Calculated properties

orthorhombic CuSiO₃ (space group #51), P_Si, with 25% phosphorus | rev-vdW-DF2 (remark: not the ground state) | net spin moment of the cell: 3 μB | largest spin moment on one atom: 0.513 μB